With r²SCAN+rVV10, we obtain for SrAlSi5O2N7 (space group P1) a K0 of 147 GPa.
With r²SCAN+rVV10, we obtain for In3Te4Br (space group #33) a net spin moment of 0.00 μB per atom.
With r2SCAN, we obtain for the (301) Co8Si surface (space group #139) an electron work function of 5.01 eV.
Calculations on ScPtAl2 (space group #123) with r2SCAN (remark: the magnetic order is undecided) yield a maximum local magnetic moment of 0.33 μ_B, a saturation magnetic polarisation Js of 0.00 T, an absolute value of the spin polarization at EF of 0.00 % and a magnetic energy difference ΔE = E_other − EFM (lowest-energy other order) of -1.3 meV per magnetic atom.
With r2SCAN, we obtain for Nb7C2 (space group P21) a density of 7.90 g/cm^3, an energy relative to competing phases of 150 meV/atom, an atomisation energy per atom of 6.94 eV per atom and a density of states at the Fermi energy of 0.68 per eV per atom.
With r²SCAN with spin-orbit coupling in second variation, we obtain for Mn2GaPo (space group P4/nmm) a r2SCAN m_orb at the site with the largest local moment of 0.057 μ_B.
With r2SCAN, we obtain for AuAsO3 (space group Pnna) a net spin moment of 0.00 μB per atom.
Calculations on Mg2RhH5 (space group #129) with r2SCAN yield an average H2 desorption energy for complete release of 0.71 eV per molecule and a maximum mass loss as H2 of 3.22 %.
With r²SCAN+rVV10, we obtain for In2SiTe5 (space group #4) an average volume per atom of 34.4 Å³/atom.
Calculations on CuBO2 (space group I-42d) with HSE06 yield an average volume per atom of 8.0 Å³/atom.
With r2SCAN, we obtain for CsCe(CN2)2 (space group #15) an E_form of -0.83 eV per atom.
Calculations on Sn2WO7 (space group #2) with r²SCAN+rVV10 yield an average volume per atom of 11.8 Å³/atom.